Simulation summary

Formula & Space group & Case & Method & Energy relative to the unstrained cell [meV/atom] & Mean in-plane stress, positive in tension [GPa] \\
\hline
LaCu$_{2}$InO$_{4}$ (lanthanum copper indium oxide) & P$\bar{3}$m1 & biaxial ε$_{∥}$ = +1.5%, (0001) plane & OFR2 & 2.846 & 2.291 \\